DFT results

formula & case & functional & remark & result \\
\hline
interstitial O in amorphous InGaZnO$_4$ (cooling rate of 270 × 10¹² K/s) & peroxide dumbbell when relaxed at charge 0, O–Zn 1.94/1.98 Å at one end, O–Zn 1.93 Å and O–In 2.15 Å at the other & HISS & a learned potential made the glass; not checked against measurements, and a related check on crystals missed; a single hole may be bound too weakly; one site in one model & trap depth E$_c$ − E$_t$ (0/-1) 1.09 eV; trap depth E$_c$ − E$_t$ (-1/-2) 1.01 eV; trap level E$_t$ − E$_v$ (0/-1) 2.16 eV; trap level E$_t$ − E$_v$ (-1/-2) 2.24 eV \\
N on O's site in amorphous In-Ga-Zn oxide (In:Ga:Zn = 5:1:6) & at an O site originally bonded to Ga at 1.82 Å, Zn at 1.85 Å, In at 2.06 Å & HSE06 (relaxed in HSE06) & a learned potential made the glass; not checked against measurements, and a related check on crystals missed; the RPA puts such levels lower in energy; one site in one model & trap depth E$_c$ − E$_t$ (+1/-1) 0.46 eV \\
peroxide defect formed by hole self-trapping (charge state +2) in a-Ga$_2$O$_3$ & on atoms within a few Å of an O site at the top of the valence band, originally bonded to Ga at 1.78 Å, Ga at 1.78 Å & DFT-HSE06 & a learned potential made the glass; not checked against measurements, and a related check on crystals missed; one site in one model & trap depth E$_c$ − E$_t$ (+2/0) 2.67 eV; trap level E$_t$ − E$_v$ (+2/0) 1.01 eV \\
amorphous indium gallium oxide (1:5 In:Ga) with one O replaced by F & at the position of a host O atom formerly bound to Ga (1.80 Å), Ga (1.85 Å) and Ga (1.95 Å) & HISS & a learned potential made the glass; not checked against measurements; one site in one model & trap depth E$_c$ − E$_t$ (+1/-1) 0.18 eV \\